Simulation summary

- ScRu<sub>3</sub>Au in P1: the learned potential PET-MAD, at its own relaxed structure and not DFT's volume in a learned potential, at its own relaxed structure 15.67 Å³ per atom, formation energy in a learned potential, at its own relaxed structures -0.305 eV per atom, energy above rivals in a learned potential, at its own relaxed structures 92 meV per atom
- Mg<sub>2</sub>TaO<sub>4</sub> in Cc: r²SCAN formation energy -2.9 eV per atom
- In<sub>5</sub>Si<sub>2</sub> in P2<sub>1</sub>/m: r²SCAN density 5.92 g/cm³, cohesive energy 3.04 eV/atom, states at Fermi level 0.28 per eV per atom
- zinc-blende MnN in F-43m: GGA-PBEsol magnetic moment 0.0 μB per atom